reaction Pt(MeCp)(CH3)3* → Pt(cyclo[C(CH2)CHCHCHCH])(CH3)3* + H* on Pt(111) / RPBE//rev-vdW-DF2 (remark: this method puts whole depositions too far uphill; an adsorbate's ring lies on the surface, and has nearly left its metal) / surface reaction energy ΔE, each adsorbate in its own cell: -0.23 eV
clean monoclinic ZrO$_{2}$($\bar{1}$11) surface, etch step *ZrCl + *O + HCl(g) → *ZrCl-Cl + *O-H, where Cl is shared with Zr (HCl splitting its H-Cl bond; once the site has reacted with 1 HCl), 1.33 nm² cell / r2SCAN+rVV10 / difference in zero-point vibrational energy between the product and the separated reactants: 0.14 eV
clean monoclinic HfO$_{2}$(001) surface, F atom (bonded to B) of intact adsorbed BF3, coverage 0.95 per nm² / r2SCAN+rVV10 (remark: the surface is metastable, as it has a lower form; partly dissociated, with a bond stretched by over 18%; at best metastable, as a reacted form is lower; a bond of the surface opens) / fluorine–boron bond length: 1.32 angstrom / height above the topmost non-hydrogen atom of the adsorbate-free surface: 2.3 angstrom
reaction of TiCl$_{4}$ with CH$_{3}$OH to form Ti(CH$_{3}$O)Cl$_{3}$ and HCl in the gas phase / transition-state theory with Eckart tunneling on CCSD(T)//ωB97X-D3(BJ) (remark: the same calculation in ωB97M-V missed its lab check on rates; its basis overbinds saddles with such heavy atoms, so the barrier is probably too low) / log₁₀[k$_{∞}$(400 °C)/(cm³ molec⁻¹ s⁻¹)]: -15.5